Ca2FeO3Br in P4/nmm / r²SCAN+U+rVV10 / calculated band gap 2.83 eV
(210) ZrRhP surface in Pnma / PET-MAD, on a structure that it relaxed and DFT didn't / adsorption energy of C by a learned potential, which relaxed the structure 2.43 eV / adsorption energy of CH3 by a learned potential, which relaxed the structure 0.43 eV / adsorption energy of C less that of CH3 by a learned potential, which relaxed the structure 2.00 eV
Au3InPb in P-3m1 / r²SCAN+rVV10 / magnetic moment 0.00 μB per atom
PrOs2B2 in Fddd / DFT-r2SCAN / density 11.87 g/cm³ / energy above competing phases -54 meV/atom / states at Fermi level 0.35 per eV per atom
NiAsP in Pbca / DFT-r2SCAN / magnetic moment 0.00 μB per atom
MoC on 1.2 nm HfO2 and 0.4 nm SiO2, cap plane with 2 Al, oxygen plane with 1 N / DFT-PBEsol / work of separation 6.50 J/m²
Ca3Al2Ge2 in Immm / DFT-PBE / volume 25.1 Å³ per atom
(001) ErRuSi surface in P4/nmm / RPBE / adsorption energy of N by RPBE -1.08 eV